Computed values

Task: estimate the TASK result for vacant O site near the boundary between non-crystalline Al2O3 and non-crystalline SiO2 (interface 2, depth 0.5 Å into a-Al2O3, 3 aluminum neighbors) (remark: one site in one model; a metastable level in HSE06; includes a wider rearrangement of the stack; not converged with the cell's size; the same calculation in HSE06 missed its lab check).
Answer: defect level (+1/0) above EV of a-Al2O3 2.41 eV